Simulation summary

DFT (r2SCAN) gives the 24 Ga atoms in amorphous In-Ga oxide (In:Ga = 2:1) (defect-free, quenched sample 5) (remark: not checked against measurements; a learned potential made the glass) a standard deviation of per-atom Ga 1s binding-energy shifts in the initial-state approximation of 0.23 eV, a lowest Ga 1s binding energy relative to the mean over Ga atoms (initial state) of -0.51 eV and a highest initial-state Ga 1s binding energy minus the mean for the same atoms of 0.45 eV. DFT (r2SCAN) predicts that the 36 Ga atoms in amorphous InGaO_x (In/Ga = 1/1) (defect-free, melt-quenched sample 7) (remark: not checked against measurements; a learned potential made the glass) has a standard deviation of per-atom Ga 1s binding-energy shifts in the initial-state approximation of 0.25 eV, a lowest Ga 1s binding energy relative to the mean over Ga atoms (initial state) of -0.44 eV and a highest initial-state Ga 1s binding energy minus the mean for the same atoms of 0.60 eV. DFT (r2SCAN) gives the 36 Ga atoms in In-Ga-Zn oxide (amorphous, 2:3:1 metal atomic ratio) (defect-free, melt-quenched sample 4) (remark: not checked against measurements; a learned potential made the glass) a standard deviation of per-atom Ga 1s binding-energy shifts in the initial-state approximation of 0.25 eV, a lowest Ga 1s binding energy relative to the mean over Ga atoms (initial state) of -0.51 eV and a highest initial-state Ga 1s binding energy minus the mean for the same atoms of 0.54 eV.